Calculated properties

At the r²SCAN+rVV10 level, LaBi26MnSe18S3 (space group R3) (remark: the magnetic order is undecided) shows a largest atomic moment of 4.43 μB, a magnetisation of 0.04 T, a size of the spin polarisation at Fermi level of 5 % and a lead of parallel spins over the best other order of 1 meV per magnetic atom. According to HSE06 hybrid DFT, CsMnSe2 (space group C2/c) has a theoretical band gap of 1.1 eV. According to r²SCAN+rVV10, FeZr6Br12 (space group R-3) has an energy of formation of -1.4 eV per atom. At the r²SCAN+rVV10 level, the (110) facet of half-Heusler yttrium platinum antimonide shows a surface energy of 1.4 J/m². According to r2SCAN meta-GGA, CsNiCuP2 (space group I-4m2) has a surface energy of the lowest termination of the easiest face of 0.35 J/m². At the r²SCAN+U level, La4GeV3O16 (space group C222) (remark: the magnetic order is undecided) shows a largest atomic moment of 0.16 μB, a magnetisation of 0.03 T, a size of the spin polarisation at Fermi level of 89 % and a lead of parallel spins over the best other order of 1 meV per magnetic atom. At the r²SCAN+rVV10 level, TlGeAsO6 (space group P321) shows a net moment of 0.0 μB per atom. According to r2SCAN meta-GGA, the (001) facet of Li2PbO2 (space group I4/mmm) has an ionization potential of 4.6 eV. At the r2SCAN meta-GGA level, SrCa2Ru2Al2B (space group P4/mmm) shows a shear modulus of 38.5 GPa and a Young's modulus of 91.1 GPa. At the HSEsol level, MgZnGeSeBrCl3 (space group P3m1) shows a net moment of 0.0 μB per atom. At the r2SCAN meta-GGA level, the (011) surface of Ni26Pt5AuGe31B (space group Pm) (slab: large) shows an adsorption energy of H2O by r2SCAN of -0.40 eV, an adsorption energy of NH3 by r2SCAN of -0.79 eV and an adsorption energy of H2O less that of NH3 by r2SCAN of 0.39 eV. At the revTPSS level, La2Ru3Al (space group R-3m) shows a density of 9.02 g/cm³ and a states at Fermi level of 0.98 per eV per atom. At the G0W0 from r²SCAN level, La3AlO6 (space group Cmc21) shows a theoretical band gap by G0W0 of 6.85 eV. According to r2SCAN meta-GGA, the (101) surface of CoNiSi2 (space group Pmn21) has a surface energy of 1.9 J/m². At the r2SCAN meta-GGA level, K2MoO4 (space group C2/m) shows a density of 3.12 g/cm³, an energy above competing phases of -135 meV/atom and a cohesive energy of 4.95 eV/atom. Measurements on it find a density of 3.105 g/cm³ (monoclinic, X-ray powder diffraction). According to HSE06 hybrid DFT, MgSiP2 (space group Pna21) has an energy of formation of -0.5 eV per atom.